Ag2BiAlS4 (Pmn21), P substituting for S (site 1 of 3), 6.25% P by DFT (LDA) (remark: doubtful) -> net spin magnetic moment per cell 0.000 μB, largest on-site spin moment 0.000 μB
TiVRhGa (F-43m), Cu substituting for Rh, 1 in 8 by r2SCAN+rVV10 -> net spin magnetic moment per cell 26 μB, largest on-site spin moment 2.475 μB